DFT results

Q: What does r2SCAN give for trigonal Y2Pd6Sn (P-3m1, #164)?
A: The ⟨V_Bader⟩(Y) is 15.3 Å3, the ⟨V_Bader⟩(Pd) is 20.0 Å3 and the ⟨V_Bader⟩(Sn) is 18.2 Å3.

Task: estimate the r2SCAN result for monoclinic Sc6InAs2Te3 (C2/m, #12).
Answer: average Bader charge of Sc 1.58 e, average Bader charge of In -1.66 e, average Bader charge of As -1.86 e and average Bader charge of Te -1.36 e